Computed values

Calculations on the aqueous equilibrium [Zr(OH)4(H2O)2] + H3PO4 ⇌ [Zr(HPO4)(OH)2(H2O)3] + H2O (ligand, in any protonation state: phosphate) with ωB97M-V/SMD//B3LYP-D4 with 12 explicit outer waters (remark: not checked against measurements, and ωB97M-V/SMD's mean absolute error on binding constants is 1.8 log units) yield a log K value for the reaction at 25 °C of 9.4 and a standard reaction Gibbs energy at 25 °C of -53.8 kJ/mol.

Calculations on the aqueous equilibrium [GeF3(OH)2]⁻ + HF ⇌ [GeF4(OH)(H2O)]⁻ with r2SCAN-D4/SMD//B3LYP-D4 with no outer waters (remark: not checked against measurements, and ωB97M-V/SMD's mean absolute error on binding constants is 8.1 log units) yield a log K value for the reaction at 25 °C of 4.8.

With r2SCAN-D4/SMD//B3LYP-D4 with no outer waters and a literature proton hydration energy, we obtain for the aqueous equilibrium [Zr(OH)2(H2O)6]²⁺ + Cl⁻ + H⁺ ⇌ [ZrCl(OH)(H2O)6]²⁺ + H2O (remark: not checked against measurements, and ωB97M-V/SMD's mean absolute error on binding constants is 8.1 log units) a log K value for the reaction at 25 °C of 6.2.

Calculations on the aqueous equilibrium [WO3(OH)]⁻ + HF + H2O ⇌ [WO2F(OH)2(H2O)]⁻ with ωB97M-V/SMD//B3LYP-D4 with 12 explicit outer waters (remark: not checked against measurements, and ωB97M-V/SMD's mean absolute error on binding constants is 1.8 log units) yield a log K value for the reaction at 25 °C of 6.8 and a standard reaction Gibbs energy at 25 °C of -38.5 kJ/mol.

With PBE0-D3(BJ)/SMD//B3LYP-D4 with 12 explicit outer waters, we obtain for the ligand-exchange equilibrium [MoO$_{2}$(H$_{3}$SiO$_{4}$)(OH)(H$_{2}$O)$_{2}$] + H$_{4}$SiO$_{4}$ ⇌ [MoO$_{2}$(H$_{3}$SiO$_{4}$)$_{2}$(H$_{2}$O)$_{2}$] + H$_{2}$O in water (ligand, in any protonation state: silicate) (remark: not checked against measurements, and ωB97M-V/SMD's mean absolute error on binding constants is 1.8 log units) a log K value for the reaction at 25 °C of 1.1.

With ωB97M-V/SMD//B3LYP-D4 with 12 explicit outer waters, we obtain for the aqueous equilibrium [RuO(H2O)5]²⁺ + HF ⇌ [RuF(OH)(H2O)4]²⁺ + H2O (remark: not checked against measurements, and ωB97M-V/SMD's mean absolute error on binding constants is 1.8 log units) a log K value for the reaction at 25 °C of -1.2 and a standard reaction Gibbs energy at 25 °C of 6.7 kJ/mol.

With ωB97M-V/SMD//B3LYP-D4 with no outer waters and a literature proton hydration energy, we obtain for the equilibrium in water between reactants [Sb(OH)$_{6}$]⁻ + Cl⁻ + H⁺ and products [SbCl(OH)$_{5}$]⁻ + H$_{2}$O (remark: not checked against measurements, and ωB97M-V/SMD's mean absolute error on binding constants is 8.1 log units) a log K value for the reaction at 25 °C of 7.3 and a standard reaction Gibbs energy at 25 °C of -41.4 kJ/mol.

With PBE0-D3(BJ)/SMD//B3LYP-D4 with no outer waters, we obtain for the aqueous equilibrium [RuO(H2O)5]²⁺ + H2O2 ⇌ [Ru(HO2)(OH)(H2O)4]²⁺ + H2O (ligand, in any protonation state: peroxide) (remark: not checked against measurements, and ωB97M-V/SMD's mean absolute error on binding constants is 8.1 log units) a log K value for the reaction at 25 °C of 4.0.

Calculations on the ligand-exchange equilibrium [Hf(OH)$_{4}$(H$_{2}$O)$_{2}$] + C$_{2}$H$_{2}$O$_{4}$ ⇌ [Hf(C$_{2}$O$_{4}$)(OH)$_{2}$(H$_{2}$O)$_{3}$] + H$_{2}$O in water (ligand, in any protonation state: oxalate) with ωB97M-V/SMD//B3LYP-D4 with 12 explicit outer waters plus a DLPNO-CCSD(T) correction found without them (remark: not checked against measurements, and ωB97M-V/SMD's mean absolute error on binding constants is 1.8 log units) yield a log K value for the reaction at 25 °C of 15.6.

With r2SCAN-D4/SMD//B3LYP-D4 with no outer waters, we obtain for the aqueous equilibrium [Zr(OH)2(H2O)6]²⁺ + H4SiO4 ⇌ [Zr(H3SiO4)(OH)(H2O)6]²⁺ + H2O (ligand, in any protonation state: silicate) (remark: not checked against measurements, and ωB97M-V/SMD's mean absolute error on binding constants is 8.1 log units) a log K value for the reaction at 25 °C of 1.8.

Calculations on [TaO(OH)$_{3}$(H$_{2}$O)$_{2}$](aq) + H$_{2}$PO$_{2}$⁻(aq) + H⁺(aq) ⇌ [Ta(H$_{2}$PO$_{2}$)(OH)$_{4}$(H$_{2}$O)](aq) + H$_{2}$O (ligand, in any protonation state: hypophosphite) with PBE0-D3(BJ)/SMD//B3LYP-D4 with no outer waters and a literature proton hydration energy (remark: not checked against measurements, and ωB97M-V/SMD's mean absolute error on binding constants is 8.1 log units) yield a log K value for the reaction at 25 °C of 12.5.

Calculations on the aqueous conversion of [Hf(OH)$_{4}$(H$_{2}$O)$_{2}$] and C$_{2}$H$_{6}$O$_{2}$ into [Hf(C$_{2}$H$_{5}$O$_{2}$)(OH)$_{3}$(H$_{2}$O)] with elimination of 2 H$_{2}$O (ligand, in any protonation state: ethylene glycol) with ωB97M-V/SMD//B3LYP-D4 with 12 explicit outer waters (remark: not checked against measurements, and ωB97M-V/SMD's mean absolute error on binding constants is 1.8 log units) yield a log K value for the reaction at 25 °C of 2.0 and a standard reaction Gibbs energy at 25 °C of -11.6 kJ/mol.

With ωB97M-V/C-PCM//B3LYP-D4 with no outer waters, we obtain for the substitution equilibrium [Hf(OH)$_{6}$]²⁻ + C$_{4}$H$_{6}$O$_{6}$ ⇄ [Hf(C$_{4}$H$_{3}$O$_{6}$)(OH)$_{3}$(H$_{2}$O)]²⁻ + 2 H$_{2}$O in aqueous medium (ligand, in any protonation state: L-tartrate) (remark: not checked against measurements, and ωB97M-V/SMD's mean absolute error on binding constants is 8.1 log units) a log K value for the reaction at 25 °C of 25.3.

Calculations on the substitution step from [TeO(OH)$_{5}$]⁻ to [Te(HPO$_{4}$)(OH)$_{5}$]⁻ in water (H$_{3}$PO$_{4}$ consumed, H$_{2}$O released) (ligand, in any protonation state: phosphate) with r2SCAN-D4/SMD//B3LYP-D4 with no outer waters (remark: not checked against measurements, and ωB97M-V/SMD's mean absolute error on binding constants is 8.1 log units) yield a log K value for the reaction at 25 °C of 8.6.

Calculations on the aqueous equilibrium [Ti(OH)4(H2O)2] + C10H16N2O8 ⇌ [Ti(C10H12N2O8)(H2O)] + 5 H2O (ligand, in any protonation state: ethylenediaminetetraacetate) with ωB97M-V/SMD//B3LYP-D4 with 12 explicit outer waters (remark: not checked against measurements, and ωB97M-V/SMD's mean absolute error on binding constants is 1.8 log units) yield a log K value for the reaction at 25 °C of 19.6 and a standard reaction Gibbs energy at 25 °C of -112.0 kJ/mol.

With PBE0-D3(BJ)/SMD//B3LYP-D4 with 12 explicit outer waters, we obtain for the complexation reaction [Ge(OH)$_{4}$] + C$_{2}$H$_{5}$NO$_{2}$ → [Ge(C$_{2}$H$_{4}$NO$_{2}$)(OH)$_{3}$(H$_{2}$O)] in water (ligand, in any protonation state: glycinate) (remark: not checked against measurements, and ωB97M-V/SMD's mean absolute error on binding constants is 1.8 log units) a log K value for the reaction at 25 °C of -1.9.

Calculations on the aqueous conversion of [Ti(OH)$_{4}$(H$_{2}$O)$_{2}$] and C$_{4}$H$_{6}$O$_{6}$ into [Ti(C$_{4}$H$_{4}$O$_{6}$)(OH)$_{2}$(H$_{2}$O)$_{2}$] with elimination of 2 H$_{2}$O (ligand, in any protonation state: L-tartrate) with ωB97M-V/C-PCM//B3LYP-D4 with no outer waters (remark: not checked against measurements, and ωB97M-V/SMD's mean absolute error on binding constants is 8.1 log units) yield a log K value for the reaction at 25 °C of 10.1.

With LC-ωPBE-D3(BJ)/SMD//B3LYP-D4 with no outer waters, we obtain for the substitution step from [GeF$_{2}$(OH)$_{3}$]⁻ to [GeF$_{3}$(OH)$_{2}$]⁻ in water (HF consumed, H$_{2}$O released) (remark: not checked against measurements, and ωB97M-V/SMD's mean absolute error on binding constants is 8.1 log units) a log K value for the reaction at 25 °C of 5.7.

With ωB97M-V/SMD//B3LYP-D4 with 12 explicit outer waters, we obtain for the aqueous equilibrium [Sb(OH)3] + H3PO4 + H2O ⇌ [Sb(H2PO4)(OH)2(H2O)2] (ligand, in any protonation state: phosphate) (remark: not checked against measurements, and ωB97M-V/SMD's mean absolute error on binding constants is 1.8 log units) a log K value for the reaction at 25 °C of 0.2 and a standard reaction Gibbs energy at 25 °C of -1.3 kJ/mol.

Calculations on [Ta(SO$_{4}$)(OH)$_{3}$(H$_{2}$O)$_{2}$](aq) + HSO$_{4}$⁻(aq) + H⁺(aq) ⇌ [Ta(SO$_{4}$)$_{2}$(OH)(H$_{2}$O)$_{3}$](aq) + H$_{2}$O (ligand, in any protonation state: sulfate) with DLPNO-CCSD(T)/CBS//B3LYP-D4 plus ωB97M-V/SMD solvation with no outer waters and a literature proton hydration energy (remark: not checked against measurements, and ωB97M-V/SMD's mean absolute error on binding constants is 8.1 log units) yield a log K value for the reaction at 25 °C of -6.7.

With ωB97M-V/SMD//B3LYP-D4 with 12 explicit outer waters, we obtain for [Hf(OH)$_{4}$(H$_{2}$O)$_{2}$](aq) + HSO$_{3}$⁻(aq) + H⁺(aq) ⇌ [Hf(SO$_{3}$)(OH)$_{2}$(H$_{2}$O)$_{3}$](aq) + H$_{2}$O (ligand, in any protonation state: sulfite) (remark: not checked against measurements, and ωB97M-V/SMD's mean absolute error on binding constants is 1.8 log units) a log K value for the reaction at 25 °C of 9.4 and a standard reaction Gibbs energy at 25 °C of -53.5 kJ/mol.

Calculations on the aqueous equilibrium [TiO(H2O)5]²⁺ + HSO4⁻ + H⁺ ⇌ [Ti(SO4)(H2O)5]²⁺ + H2O (ligand, in any protonation state: sulfate) with DLPNO-CCSD(T)/CBS//B3LYP-D4 plus ωB97M-V/SMD solvation with no outer waters and a literature proton hydration energy (remark: not checked against measurements, and ωB97M-V/SMD's mean absolute error on binding constants is 8.1 log units) yield a log K value for the reaction at 25 °C of -18.1.

With LC-ωPBE-D3(BJ)/SMD//B3LYP-D4 with no outer waters and a literature proton hydration energy, we obtain for the aqueous equilibrium [NbO(OH)3(H2O)2] + HSO4⁻ + H⁺ ⇌ [Nb(SO4)(OH)3(H2O)2] + H2O (ligand, in any protonation state: sulfate) (remark: not checked against measurements, and ωB97M-V/SMD's mean absolute error on binding constants is 8.1 log units) a log K value for the reaction at 25 °C of 4.3.

With ωB97M-V/SMD//B3LYP-D4 with no outer waters, we obtain for the reaction [TiF$_{5}$(OH)]²⁻ + HF ⇌ [TiF$_{6}$]²⁻ + H$_{2}$O in aqueous solution (remark: not checked against measurements, and ωB97M-V/SMD's mean absolute error on binding constants is 8.1 log units) a log K value for the reaction at 25 °C of 11.0 and a standard reaction Gibbs energy at 25 °C of -62.8 kJ/mol.